First-principles data

With PET-OMAD-S (machine-learned potential), we obtain for NaRb2P [P63/mmc, no. 194] (remark: without LO-TO splitting) a highest-frequency Γ mode without LO–TO splitting of 169 1/cm.
Calculations on IrSc2Mg [P4/mmm, no. 123] with DFT-PBEsol (remark: without LO-TO splitting) yield a highest-frequency Γ mode without LO–TO splitting of 260 1/cm.
With SevenNet-l3i5 (machine-learned potential), we obtain for PdBa2Se [R-3m, no. 166] (remark: without LO-TO splitting) a highest-frequency Γ mode without LO–TO splitting of 100 1/cm.
With EAM (force field), we obtain for Co4Fe5 [I4/mmm, no. 139] (remark: without LO-TO splitting) a highest-frequency Γ mode without LO–TO splitting of 292 1/cm.
With SevenNet-l3i5 (machine-learned potential), we obtain for BSi2P [I-42d, no. 122] (remark: without LO-TO splitting) a highest-frequency Γ mode without LO–TO splitting of 640 1/cm.
With SevenNet-0 (machine-learned potential), we obtain for MgFe4Sn6 [I-42m] (remark: without LO-TO splitting) a highest-frequency Γ mode without LO–TO splitting of 304 1/cm.
Calculations on NiSbTe [P213] with MACE-MPA-0 (machine-learned potential) (remark: without LO-TO splitting) yield a highest-frequency Γ mode without LO–TO splitting of 199 1/cm.
Calculations on Zn2GeTe4 [I-42m, no. 121] with DFT-PBEsol (remark: without LO-TO splitting) yield a highest-frequency Γ mode without LO–TO splitting of 220 1/cm.
With DFT-PBEsol, we obtain for Cs2AsF5 [I4mm] (remark: without LO-TO splitting) a highest-frequency Γ mode without LO–TO splitting of 592 1/cm.
With DFT-PBEsol, we obtain for AuRh4Ti3 [R-3m, no. 166] (remark: without LO-TO splitting) a highest-frequency Γ mode without LO–TO splitting of 293 1/cm.
Calculations on TlGaO2 [Ima2] with DFT-PBEsol (remark: without LO-TO splitting) yield a highest-frequency Γ mode without LO–TO splitting of 744 1/cm.
With PET-OMat-S (machine-learned potential), we obtain for CdZn2Te3 [Cmc21] (remark: without LO-TO splitting) a highest-frequency Γ mode without LO–TO splitting of 168 1/cm.